Task: estimate the PBEsol result for Al₂GaPAs₂ (P3m1, trigonal).
Answer: a 3.963 angstrom and c-axis lattice parameter 9.703 angstrom

Task: estimate the PBEsol result for a gold-on-nickel substitution in Ni₃CoSi₈ (Pm-3m, cubic) (1 in 6).
Answer: DOS within ~0.4 eV of E_F 0.256 states/eV per atom

Task: estimate the LDA result for a (10-10)-cut slab of gallium mononitride (about 8 Å thick, with B for the outermost Ga).
Answer: electron affinity 4.22 eV

Task: estimate the PBEsol result for the (111) facet of L12 Cu₃Au (8.6 Å film).
Answer: DOS within ~0.2 eV of E_F 0.296 states/eV per atom

Task: estimate the PBEsol+D3(BJ) result for Ga substituting for Si (site 4 of 4) in SiO2 (P1) (1 in 8).
Answer: M_tot per cell 1 Bohr magnetons and maximum site-projected spin moment 0.230 Bohr magnetons

Q: What does HSE06@PBE give for the (11-20) facet of Al₂InN₃ (P3m1, trigonal) (8.1 Å film)?
A: The calculated lowest direct bandgap is 2.135 eV.

Task: estimate the PBEsol result for the (001) surface of W2MoSi6 (C222) (13.2 Å film).
Answer: workfunction 4.33 eV

Q: What does r2SCAN give for an indium-on-tungsten substitution (site 1 of 2) in ordered Mo₀.₅W₀.₅N (P3m1, trigonal) (1 in 8)?
A: The DOS within ~0.4 eV of E_F is 0.337 states/eV per atom.

Task: estimate the r2SCAN result for a neutral tungsten antisite on the silicon site (site 1 of 2) in WSiC₂ (P3m1, trigonal) (32-atom cell, from the pure elements).
Answer: formation energy E_f 2.40 eV

Task: estimate the HSE06 result for a sheet of PbBr2 (R-3m) (3 layers).
Answer: IP 7.58 eV

Task: estimate the MACE-MPA-0 (machine-learned potential) result for the (10-10) surface of TaN (P-62m) (7.5 Å film).
Answer: surface energy γ 1.80 J/m2

Q: What does PBE give for the (001) facet of η-Ta₂N₃ (Pnma, orthorhombic) (8.1 Å film) (remark: doubtful: it includes the strain energy of another functional's geometry)?
A: The surface energy γ is 2.46 J/m2.

Q: What does PBEsol give for a neutral tin-site vacancy in SnSi₂Ge₃ (I-4m2, tetragonal) (30-atom cell)?
A: The calculated E_LUMO − E_HOMO is 0.000 eV.

Q: What does r2SCAN+D3(BJ) give for the (001) facet of BiRbO₂ (C2/c, monoclinic) (10.1 Å film)?
A: The electron affinity is 2.07 eV.

Q: What does PBEsol give for zinc-blende GaAs (F-43m)?
A: The a is 5.664 angstrom, the crystal density is 5.287 g/cm³, the average nearest-neighbour interatomic distance is 2.453 angstrom and the mean nearest-neighbour (NN) distance of arsenic for a coordination number of 4 is 2.453 angstrom.
Measurements on GaAs (F-43m) find a = 5.65 Å (zincblende, 298 K) and a density of 5.34 g/cm³ (single crystal).

Task: estimate the r2SCAN result for AgPt3Au2 (C2).
Answer: DOS within ~0.4 eV of E_F 0.700 states/eV per atom and alloy formation enthalpy from the C2/c parent compounds Ag₂Au and Pt₂Au -23.01 meV/atom

Task: estimate the PBEsol result for a nanosheet of Cr₂VS₂Te₄.
Answer: average nearest-neighbour interatomic distance 2.408 angstrom, thickness between the outermost atoms 3.894 angstrom, a 3.268 angstrom, unit-cell edge length b 17.37 angstrom and mean nearest-neighbour (NN) distance of sulfur for a coordination number of 3 2.268 angstrom

Q: What does PBE give for a nanosheet of Al₂BN₃?
A: The IP is 5.34 eV.

Q: What does PBE give for the (100) surface of CaMn2Pb2 (I4/mmm) (4.5 Å film) (remark: not the ground state)?
A: The DOS within ~0.2 eV of E_F is 0.736 states/eV per atom, the spin polarization P close to the Fermi level is -0.69 % and the maximum site-projected spin moment is 3.916 Bohr magnetons.

Task: estimate the LAK result for a (110)-cut slab of HgNa₂O₂ (about 7 Å thick, with Pb for the outermost Hg).
Answer: IP 4.50 eV

Q: What does PBE+D3(BJ) give for Mg2Hg2SeTe3 (Pm)?
A: The formation enthalpy is -0.50 eV per atom.

Q: What does PBEsol give for a nitrogen-on-sulfur substitution (next to 1 S) in Mg₃FeS₈ (R-3, rhombohedral) (12.5% N)?
A: The a is 8.033 angstrom, the c-axis lattice parameter is 10.15 angstrom, the mean separation between the doped site and its nearest neighbour (NN) is 1.694 angstrom and the ΔV_atom/V_atom is -6.558 %.

Q: What does HSE06 give for the (11-20) facet of HgCdSTe (P3m1, trigonal) (4.4 Å film)?
A: The calculated lowest direct bandgap is 2.672 eV.

Task: estimate the revPBE result for a sulfur-on-arsenic substitution in GaAlIn₄P₄As₂ (P2, monoclinic) (1 in 4) (remark: doubtful: it includes the strain energy of another functional's geometry).
Answer: substitutional energy 0.03 eV